* amorphous SiO2 with 4.1 OH per nm², reaction O-H* + HfCp2Me2 → O-Hf(C5H5)2Me* + CH4 (HfCp2Me2 = bis(cyclopentadienyl)dimethylhafnium) at a full inhibitor layer of bis(dimethylamino)dimethylsilane (bound by SiMe2(NMe2)2 + H* → SiC4H12N* + C2H7N; 2.1 per nm²), less one molecule per cell,, 1.45 nm² cell: optB88-vdW//r²SCAN+rVV10 (remark: not checked against measurements; one patch of a glass that a learned potential made; the reference layer relaxed to a lower form; the slab has a lower form) ETS relative to the separated reactants -0.27 eV, activation energy Ea referenced to the adsorbed state 0.83 eV, ΔETS, inhibited minus uninhibited surface, each at its best site 0.78 eV, reaction energy from the separated reactants to the adsorbed products -2.50 eV, energy of the separated products relative to the separated reactants -2.31 eV